Computed values

compound, symmetry, theory, shortest center-to-vertex distance in the Al coordination polyhedron [Å], maximum distance from Al to its first-shell neighbors [Å]
Mn2AlSb, P21, PBE, 2.514, 3.142
IrNi₂Cu₂Al₅, Cm, PBE, 2.385, 3.104